First-principles data

At the binary-encounter-Bethe (BEB) theory on G0W0 levels//ωB97X-D3(BJ) level, gaseous Ga(NH2)3 (name: triamidogallium) (remark: not checked against measurements) shows a 10 eV total electron ionisation (EI) cross-section of 0.147 Å², a 12 eV total electron ionisation (EI) cross-section of 0.823 Å², a 15 eV total electron ionisation (EI) cross-section of 2.06 Å², a 20 eV total electron ionisation (EI) cross-section of 4.40 Å², a 30 eV total electron ionisation (EI) cross-section of 7.73 Å² and a 50 eV total electron ionisation (EI) cross-section of 10.7 Å².
According to binary-encounter-Bethe (BEB) theory on G0W0 levels//ωB97X-D3(BJ), gaseous GaH2(NH2) (name: amidodihydridogallium) (remark: not checked against measurements) has a 10 eV total electron ionisation (EI) cross-section of 0.00974 Å², a 12 eV total electron ionisation (EI) cross-section of 0.331 Å², a 15 eV total electron ionisation (EI) cross-section of 1.19 Å², a 20 eV total electron ionisation (EI) cross-section of 2.69 Å², a 30 eV total electron ionisation (EI) cross-section of 4.71 Å² and a 50 eV total electron ionisation (EI) cross-section of 6.38 Å².
At the binary-encounter-Bethe (BEB) theory on G0W0 levels//ωB97X-D3(BJ) level, gaseous HNEt2 (name: diethylamine) (remark: not checked against measurements) shows a 10 eV total electron ionisation (EI) cross-section of 0.151 Å², a 12 eV total electron ionisation (EI) cross-section of 0.441 Å², a 15 eV total electron ionisation (EI) cross-section of 1.70 Å², a 20 eV total electron ionisation (EI) cross-section of 4.91 Å², a 30 eV total electron ionisation (EI) cross-section of 9.76 Å² and a 50 eV total electron ionisation (EI) cross-section of 13.7 Å².
According to binary-encounter-Bethe (BEB) theory on Hartree-Fock orbitals with an ωB97M-V threshold, gaseous MgCpCl (name: chloro(cyclopentadienyl)magnesium) (remark: not checked against measurements) has a 10 eV total electron ionisation (EI) cross-section of 0.248 Å², a 12 eV total electron ionisation (EI) cross-section of 1.07 Å², a 15 eV total electron ionisation (EI) cross-section of 2.94 Å², a 20 eV total electron ionisation (EI) cross-section of 6.46 Å², a 30 eV total electron ionisation (EI) cross-section of 11.4 Å² and a 50 eV total electron ionisation (EI) cross-section of 15.3 Å².
According to binary-encounter-Bethe (BEB) theory on G0W0 levels//ωB97X-D3(BJ), gaseous Cu(acac) (name: (acetylacetonato)copper) (remark: not checked against measurements) has a 10 eV total electron ionisation (EI) cross-section of 0.378 Å², a 12 eV total electron ionisation (EI) cross-section of 1.12 Å², a 15 eV total electron ionisation (EI) cross-section of 2.75 Å², a 20 eV total electron ionisation (EI) cross-section of 6.64 Å², a 30 eV total electron ionisation (EI) cross-section of 12.5 Å² and a 50 eV total electron ionisation (EI) cross-section of 17.9 Å².
At the binary-encounter-Bethe (BEB) theory on Hartree-Fock orbitals with an ωB97M-V threshold level, gaseous PMe2(tBu) (name: (tert-butyl)dimethylphosphine) (remark: not checked against measurements) shows a 10 eV total electron ionisation (EI) cross-section of 0.501 Å², a 12 eV total electron ionisation (EI) cross-section of 1.10 Å², a 15 eV total electron ionisation (EI) cross-section of 2.72 Å², a 20 eV total electron ionisation (EI) cross-section of 7.19 Å², a 30 eV total electron ionisation (EI) cross-section of 13.8 Å² and a 50 eV total electron ionisation (EI) cross-section of 19.1 Å².
According to binary-encounter-Bethe (BEB) theory on G0W0 levels//ωB97X-D3(BJ), gaseous OsH3 (name: osmium trihydride) (remark: not checked against measurements) has a 10 eV total electron ionisation (EI) cross-section of 0.433 Å², a 12 eV total electron ionisation (EI) cross-section of 1.12 Å², a 15 eV total electron ionisation (EI) cross-section of 2.70 Å², a 20 eV total electron ionisation (EI) cross-section of 4.92 Å², a 30 eV total electron ionisation (EI) cross-section of 7.38 Å² and a 50 eV total electron ionisation (EI) cross-section of 8.86 Å².